DFT results

crystal & symmetry & case & theory & nuclear quadrupole coupling constant of ¹¹B [MHz] & N↑ − N↓ in the atom's Voronoi cell [electrons] \\
\hline
h-BN & P63/mmc & O on N's site next to O on N's site, at the measured lattice, charge -1, spin 1/2, about C1 symmetry, nucleus: B with 3 N at 1.44 to 1.45 Å, 2.3 Å from the atom with the most spin & r2SCAN on HSE06 geometries & 3.72 & 0.023 \\